Calculated properties

According to DD-r2SCAN, a complex of aluminum incorporated on the gallium sublattice and lithium incorporated on the zinc sublattice in monoclinic IGZO in P2/m, #10 (ordered-cation model, N↑ − N↓ equivalent to 2 μB at q = +1 and 1 μB at q = 0) (remark: the pair isn't bound at some charges; such values missed their lab check) has a vertical luminescence energy for conduction-band electron capture, initial defect charge +1 of 1.86 eV and an E_abs for hole photoemission to the valence band from q = +1 (vertical) of 2.22 eV. According to DFT-r2SCAN, a complex of niobium incorporated on the zirconium sublattice and interstitial hydrogen in monoclinic zirconia (charge state 0) has a Bader charge of one O atom 1.9 Å from the defect center (lower value of the 2 types at that distance) of -1.31 e, a Bader charge on a single O atom at 1.9 Å from the defect centre, the higher of 2 distinct values there of -1.24 e, a Bader effective charge of an individual O atom at a distance of 2.0 Å from the defect center of -1.24 e, a Bader effective charge of an individual O atom at a distance of 2.1 Å from the defect center of -1.33 e, a Bader effective charge of an individual Zr atom at a distance of 2.8 Å from the defect center of 2.66 e and a Bader effective charge of an individual O atom at a distance of 2.8 Å from the defect center of -1.27 e. According to HSE06-D3(BJ)//r2SCAN+rVV10 with a ωB97M-V cluster correction, the etch step (*Ge)(*Si)(*SiH)GeH + H2O(g) → (*Ge)(*Si)GeH(OH) + *SiH2 (H2O breaking the Ge-Si dimer bond) on H-terminated Si0.5Ge0.5(100)-(2×1) with one H per dimer atom (Ge centre, starting bond lengths Ge–H 1.54 Å, Ge–Si 2.40 Å, Ge–Si 2.46 Å, Ge–Ge 2.44 Å, 2.46 Å bond cleaved, surface area per cell 1.22 nm²) (remark: r2SCAN+rVV10 missed its lab check on barriers; one random arrangement of the alloy) has an energy barrier from the adsorbed reactants to the transition state of 1.63 eV, a saddle-point energy relative to the separated-reactant asymptote of 1.41 eV, an E_a (reverse) of 1.50 eV and a ΔE‡_overall (maximum of E_j − E_i with state j after state i) of 1.63 eV. At the ωB97M-V//r2SCAN+rVV10 with a CCSD(T) cluster correction level, the reaction O-H* + SbBr3 → O-SbBr2* + HBr (first ligand exchange) on hydroxylated (101) surface of α-cristobalite SiO2, 4.9 OH nm⁻², all single silanols (1.63 nm² surface cell) (remark: r2SCAN+rVV10 missed its lab check on barriers; a higher saddle may lie on the way) shows an activation barrier from the adsorbed state of 0.90 eV, a ΔE_TS with reactants at infinite separation as reference of 0.18 eV, a reverse reaction barrier relative to the adsorbed product state of 0.41 eV and an overall kinetic barrier for reaction and desorption (largest cumulative climb between any state and a later one) of 0.97 eV. According to RPBE//rev-vdW-DF2, Co(Me-amd)2 adsorbed on Si-terminated CoSi2(111) precovered with 6.1 Co per nm² (1.49 nm² cell, Me-amd: N,N'-dimethylacetamidinate) (remark: the same calculation in rev-vdW-DF2 missed its lab check on clean surfaces) has a surface binding energy of the adsorbate, E_b (negative if bound) of -1.22 eV. According to DD-PBE0 on HSE06 geometries, a complex of boron incorporated on the silicon sublattice and sulfur incorporated on the carbon sublattice in 4H-silicon carbide in P6_3mc, #186 (4H, charge 0, S=1/2, C_h and Si_h sites, nearly Cs-symmetric) (remark: the cell is far too small for this state; sensitive to the k-mesh) has a spin population summed over all B atoms of 0.00 electrons, a spin population summed over all C atoms of 0.25 electrons, a spin population summed over all S atoms of 0.02 electrons and a spin population summed over all Si atoms of 0.73 electrons. At the LC-ωPBE-D3(BJ)/SMD//B3LYP-D4 level, the aqueous reaction NH2OH + H16Si10 (SMILES [SiH2]1[SiH]2[SiH2][SiH]3[SiH2][SiH]1[SiH2][SiH]([SiH2]2)[SiH2]3) → H17NOSi10 (SMILES NO[Si]12[SiH2][SiH]3[SiH2][SiH]([SiH2][SiH]([SiH2]3)[SiH2]1)[SiH2]2) + H2 (1 M undissociated species in pure water, implicit solvent only) (remark: checked against only a few measurements) shows a reaction Gibbs energy Δ_rG at 25 °C of -24.5 kJ mol⁻¹. According to PW6B95-D3(BJ)//ωB97X-D3(BJ), the product complex of the gas-phase abstraction MoF5 + SiCl3 → MoF4 + SiCl3F (triplet) (remark: not checked against measurements) has an enthalpy minus the summed enthalpies of the isolated reactants, all at 298 K of -282.3 kJ mol⁻¹.